| Crystal | Symmetry | System | Functional | Remark | Result |
|---|---|---|---|---|---|
| hafnium zirconate (HfZrO4) | #7 | complex formed by F substituting for O and Al substituting for Hf (F_O–Al_Hf), polar orthorhombic phase, Hf and Zr in alternate (001) planes, charge +1, spin 1/2, on the O site with 2 Hf and 1 Zr at a mean 2.11 Å, about C1 symmetry, nucleus: Al with 5 O at 1.84 to 1.96 Å, part of the defect, 1.96 Å from the atom with the most spin | PBEsol on HSE06 geometries | a lower, rearranged state exists; the isotropic part lacks core polarization | isotropic ²⁷Al hyperfine coupling a -22.8 MHz; axial ²⁷Al hyperfine coupling b (A∥ = a + 2b) 0.69 MHz |
| the gas-phase reaction Mo(N(CH3)2)4 + Si(NH2)4 → Mo(NHSi(NH2)3)(N(CH3)2)3 + HN(CH3)2 | - | second reactant: a molecular model of an amino group; surface modeled: silicon nitride | PBE0-D3(BJ)//ωB97X-D3(BJ) | not checked against measurements; the new group bends back onto the metal, which a surface may not allow; a ground state's spin is unsure | reaction enthalpy at 298 K 0.3 kJ/mol |
| isolated O adatom on Rh(111) | - | - | r2SCAN+rVV10 | not checked against measurements; the slab's magnetism may be an artefact | adsorption energy from the free atom (negative if bound) -5.048 eV |
| MgZn3Se4 | P-43m | Ag on Zn's site, an ordered alloy | DD-RSH-CAM | this method missed its lab check on levels | zero phonon line (electron capture at charge 0) 2.59 eV; relaxation energy (electron capture at charge 0) 0.26 eV; mean phonon energy (electron capture at charge 0) 25 meV; lower bound on the Huang Rhys factor (electron capture at charge 0) 10.4; classical barrier to nonradiative capture (electron capture at charge 0) 5.22 eV; emission peak if radiative (electron capture at charge 0) 2.33 eV |
| unpassivated GaAs(110) surface | - | etch step *GaF + F2(g) → *GaF-F + F (on 1 As), where F is shared with Ga (F2 splitting its F-F bond; once the site has reacted with 1 F2), 1.35 nm² cell | HSE06-D3(BJ)//r2SCAN+rVV10 | its k-points omit Γ, so the gap may be too wide | computed gap of the thin slab with its surface states (before the step) 2.06 eV; highest occupied level of the slab (before the step, relative to vacuum) -6.15 eV; lowest unoccupied level of the slab (before the step, relative to vacuum) -4.09 eV; computed gap of the thin slab with its surface states (with the products adsorbed) 2.00 eV |
| a-InZnO (In:Zn = 2:1) | - | nearest metal to an H on metal at interstitial H (charge -1) | LAK ΔSCF on r2SCAN geometries | not checked against measurements; a learned potential made the glass; some sites aren't minima in HSE06; some sites include a lasting rearrangement of the glass; most sites probably have a lower form | scatter (1σ) of the core-level In 3d binding-energy shift (over 17 sites where that is In) 0.18 eV |
| rutile (titania) | - | Ru substituting for Ti (Ru_Ti), charge +2, spin 1, about C2 symmetry, nucleus: Ti with 6 O at 1.89 to 2.13 Å, 3.66 Å from the atom with the most spin, mean of 2 alike | r2SCAN on HSE06 geometries | not checked against measurements; the sign means little, as η is near 1 | quadrupole coupling eQVzz/h of ⁴⁷Ti 24.2 MHz |
| organosilicate glass (SiCOH) in porous form (methyl:Si = 2:3, cell formula Si27C18O45H54) | - | reaction Si-CH3 + H2S → Si-SH + CH4 of one molecule with one Si-CH3 bond, at one 1.84 Å bond picked as typical, with the attacked Si bonded to 3 O and 1 C, and the leaving C to 3 H and 1 Si at angles of 110°, 111° and 111° to the bond | r2SCAN+rVV10 | the glass is a bond-switching model | zero-point correction to the energy of the molecule beside the bond before it reacts (relative to the free gas and the empty glass) 0.05 eV; zero-point correction to the transition-state energy (relative to the free gas and the empty glass) 0.01 eV; zero-point correction to the reaction energy (from the free gas and the empty glass, with the by-product removed to the gas) 0.07 eV |
| a-GaZnO (Ga:Zn = 2:1) | - | Zn atom (with a share of the trapped electrons; neighbours O at 1.95, 1.98 and 2.03 Å; nearest metal Zn at 2.45 Å; 2.58 Å from the defect) at interstitial H (charge -1; as a hydroxyl; nearest metals Zn at 2.3 Å, Ga at 2.4 Å, Ga at 2.5 Å, Zn at 2.6 Å and Ga at 3.3 Å) | r²SCAN | not checked against measurements; a learned potential made the glass; it may ionize in a larger cell; metals trap two of the electrons; without the cell's charged background, about 0.2 eV higher per unit of positive charge; with the core hole its sign may differ | initial-state Zn 1s binding-energy shift (relative to its element's mean in the defect-free film) 0.03 eV; initial-state Zn 1s binding-energy shift (relative to the same atom without the defect) -0.29 eV |
| InF3(01-12) | - | reaction In(DME)* + 3 F* → In vacancy + InF3(DME)(g) (DME = 1,2-dimethoxyethane) at a top In atom (originally bonded to 6 F), 1.17 nm² cell | r2SCAN+rVV10 | not checked against measurements | desorption energy of the etch product 4.70 eV |
| beta-gallia | - | complex formed by an O vacancy and S substituting for O (V_O–S_O), on the O site with 3 Ga neighbours at a mean 1.91 Å and the O site with 3 Ga neighbours at a mean 1.91 Å, net spin 0 μB at charge +2 and 1 μB at charge +1, in a metastable form at charge +2 | r²SCAN | one charge is never the lowest (negative U); from an extrapolated curve; such values missed their lab check | relaxation energy (charge +1, from the geometry of charge +2) 1.71 eV |
| ferroelectric LN | #161 | Ba substituting for Nb (Ba_Nb) | DD-RSH-CAM | - | highest stable charge 3 e; lowest stable charge -3 e |
| regular-density glassy SiO2 (structure created by bond switching) | - | reaction Si-O + H2 → Si-H + H-O of one molecule with one Si-O bond, lowest found in a search over such bonds | r2SCAN+rVV10 | this method missed its lab check on reaction energies; the glass is a bond-switching model | reaction energy (from the free gas and the empty glass, negative if favourable) 0.23 eV |
| interstitial H near the interfaces of HfO2 on an interfacial SiO2 layer on Si(110) | - | 0.6 Å into the Si from interface 1, the upper (110) face of Si against SiO2, bonded to 1 Si at charge +1, bonded to 1 Si at charge -1 | TASK | one site in one model; shallow levels aren't counted; its depth differs with its charge | stable charge with the Fermi level at the VBM of Si 1 e; stable charge with the Fermi level at the CBM of Si -1 e |
| W on Ga's site near the interface of amorphous HfO2 on amorphous InGa3Zn2O8 | - | 0.9 Å into the amorphous InGa3Zn2O8 from interface 2, at a site bonded to 4 O, Fermi level at the VBM of amorphous InGa3Zn2O8, against bcc W and α-Ga | HSE06 | one site in one model; a hybrid's energy for a metal is a doubtful reference; not checked against measurements | formation energy (charge +1) -0.64 eV; formation energy (charge 0) 2.63 eV |
| hydroxylated m-ZrO2(-111) surface with terminal OH, bridging OH and H2O coverages of 2.3, 2.3 and 2.3 nm⁻² | - | In atom (in C2H6In; bonded to 2 C, and to 2 O of the surface) of the adsorbed product of the step O-H* + InMe3 → O-InMe2* + CH4, coverage 0.75 per nm² | HSE06 ΔSCF on r2SCAN+rVV10 geometries | its lab check passed, but had no case like this; its calibration, in a metal, may not carry over; the product may have lower forms | core-level In 3d5/2 binding energy (from the vacuum level of the adsorbate-free surface, calibrated to one measured line) 449.47 eV |
| clean Si0.75Ge0.25(001) with the 2×1 reconstruction | - | gain peak (mostly the antisymmetric P-H stretch of PH2 bonded to Si) in the infrared difference spectrum (after less before, reacting groups only, field normal to the surface, 20 cm-1 line width) of the step PH3(g) → PH2* + H* (at the two atoms of one dimer (bare Si and bare Si)), 2.4 nm² cell | r2SCAN+rVV10 | not checked against measurements; the product may have lower forms | infrared intensity gained (per cell, as that of one line of the same height) 3.3 km/mol |
| C substituting for O, with H added, near the a-Al2O3/a-InGaZn4O7 interface | - | 1.9 Å into the amorphous InGaZn4O7 from interface 1 | HSE06 | one site in one model; the passivant doesn't stay bonded at the defect; its depth differs with its charge | net spin moment (charge state +2) 1 μB; largest Hirshfeld spin of one atom, on C (charge state +2) 0.54 μB |
| clean Cu(100) surface | - | Cl atom (in Cl5Si2; bonded to Si, and to Cu of the surface; Cl-Si 2.09 Å, Cl-surface Cu 2.60 Å) of reacted Si2Cl6 (split into Cl5Si2 (on Cu) and Cl (on Cu)), coverage 0.99 per nm² | r2SCAN ΔSCF on r2SCAN+rVV10 geometries | not checked against measurements; other products may be lower | core-level Cl 2p3/2 binding-energy shift (relative to Cl bonded to Si in gaseous Si2Cl6, after adding the adsorbate-free surface's work function) -1.94 eV; initial-state part of the Cl 2p3/2 shift (relative to Cl bonded to Si in gaseous Si2Cl6, after adding the adsorbate-free surface's work function) 0.32 eV; final-state (screening) part of the Cl 2p3/2 shift (relative to Cl bonded to Si in gaseous Si2Cl6, after adding the adsorbate-free surface's work function) -2.26 eV |
| cyclo[CCH2CH2CHCHCH2CH2CH] adsorbed on Al/Cu-terminated θ-CuAl2(101) | - | - | r2SCAN+rVV10//rev-vdW-DF2 | the same calculation in rev-vdW-DF2 missed its lab check | formation energy (against CH4(g) and H2(g)) 8.54 eV |
| a-GaZnO (Ga:Zn = 1:2) | - | Zn atom (bonded to 4 O at 1.90 to 2.09 Å), defect-free, quenched sample 3 | r²SCAN | such values missed their lab check; a learned potential made the glass | quadrupole coupling C_Q of ⁶⁷Zn 18.3 MHz; field-gradient asymmetry η 0.62 |
| monoclinic hafnium dioxide | - | Cu interstitial (Cu_i), charge +1, no free-carrier scattering, 1e20 defects/cm³, averaged over directions | HSE06 (partly with r2SCAN force constants) + T-matrix and Boltzmann transport | the same calculation in r2SCAN missed its lab check on dopants that give free carriers; the defect's scattering is probably a little low; the host's anharmonic force constants fit less well than usual; rough, as an atom is too loosely held to be harmonic | lattice thermal conductivity at 200 K 16.9 W/(m K); lattice thermal conductivity at 400 K 8.51 W/(m K); lattice thermal conductivity at 600 K 5.90 W/(m K) |
| the reaction Si3H8* → SiH3SiH2SiH2* + H* on Si-terminated tetragonal MoSi2(112) precovered with 4.0 N(CH3)2 per nm² | - | 1.24 nm² cell | rev-vdW-DF2 | this method missed its lab check on clean surfaces' barriers; it binds differently on the clean surface | energy of the transition state less that on the clean surface, both relative to the gas 0.64 eV |
| dipalladium silicide (Pd2Si) | #189 | vacancy-assisted Re migration, on Pd's site, paired with a vacancy of Pd | RPBE on r2SCAN geometries | the same calculation in r2SCAN missed its lab check | activation energy of diffusion at a fixed vacancy concentration 1.19 eV |